Zr₆Co₄GeSi₅ (Cm)
functional: DFT-PBEsol
unit cell dimension a: 9.904 Å
lattice constant b: 3.828 Å
c-axis lattice parameter: 12.92 Å
cell angle beta (conventional cell): 90.80 °

Na₃BP₂ (P2₁/c)
functional: DFT-PBE
E_f: -0.3 eV per atom

CoNiCd₂Sb₈ (P1̄)
functional: DFT-PBE
average bond length from Co to its 6 closest atoms: 2.565 Å

wurtzite ZnTe, bismuth incorporated on the tellurium sublattice (Bi_Te), 1 out of 18
functional: PBE+D3
remark: doubtful
net spin magnetization integrated over the cell: 0.303 Bohr magnetons
maximum local spin moment: 0.112 Bohr magnetons

Li₄BaP₂ (I4₁/amd)
functional: PET-MAD-S 1.6 (machine-learned potential)
average volume per atom: 25 Å3/atom

Ga₂S₃(112̄0) surface (R3̄c), film 9.3 angstroms in thickness
functional: HSE06@PBE
ionization potential: 6.9 eV

Ge₂SiN₄ (I4̄2d), oxygen incorporated on the nitrogen sublattice (O_N), 1 out of 16
functional: MACE-MPA-0 (machine-learned potential)
ΔE_sub: -1.9 eV

SnGeO₄ (Cmmm), neutral antisite tin on the germanium sublattice (Sn_Ge), 24 atoms per supercell, pure elements as reference
functional: DFT (LDA)
remark: doubtful: it includes the strain energy of another functional's geometry
formation enthalpy: 0.2 eV